We ran HSE06 on MgZnO2 (P3m1) and found that its magnetic moment is 0.00 μB/atom.
We ran r²SCAN+rVV10 on As1 C4 Th3 (I4̄2m, tetragonal) and found that its magnetic moment is 0.00 μB/atom.
We ran r2SCAN on Cu4 Ga3 Os1 Te8 (P4̄, tetragonal) and found that its magnetic moment is 0.00 μB/atom.
When Al3 C1 Hf5 (P6₃/mcm, hexagonal) is calculated with r2SCAN, the magnetic moment is 0.00 μB/atom.
When B1 Nb1 W2 (Cmcm, orthorhombic) is calculated with r2SCAN, the magnetic moment is 0.00 μB/atom.
We ran r2SCAN on Co1 Mn4 V3 (Im3̄m, cubic) and found that its magnetic moment is 0.61 μB/atom.
When In1 Na1 Te2 (I4/mcm, tetragonal) is calculated with r²SCAN+rVV10, the magnetic moment is 0.00 μB/atom.
We ran r2SCAN on C2 Nd28 O41 (P1̄, triclinic) (remark: 4f moments left out) and found that its magnetic moment is 0.00 μB/atom.
When P2 Ru3 Si1 Zr3 (P6̄2m, hexagonal) is calculated with r2SCAN, the magnetic moment is 0.00 μB/atom.
We ran r2SCAN on Al4 Hg1 (P2₁/m, monoclinic) and found that its magnetic moment is 0.00 μB/atom.
When Cs3Y15Sn4Se14 (P-1) is calculated with r2SCAN, the magnetic moment is 0.00 μB/atom.
We ran r2SCAN on N1 O3 Sr2 Ta1 (Imm2, orthorhombic) and found that its magnetic moment is 0.00 μB/atom.
When ordered BaGe₁.₅Si₀.₅ (Imm2, orthorhombic) is calculated with r²SCAN+rVV10, the magnetic moment is 0.00 μB/atom.
We ran r²SCAN+rVV10 on thallium uranate (Cmce, orthorhombic) and found that its magnetic moment is 0.00 μB/atom.
When BiHf17Ti6O48 (Cm) is calculated with r2SCAN, the magnetic moment is 0.00 μB/atom.
When Au1 Lu1 O5 Zn3 (R3m, rhombohedral) is calculated with r2SCAN, the magnetic moment is 0.00 μB/atom.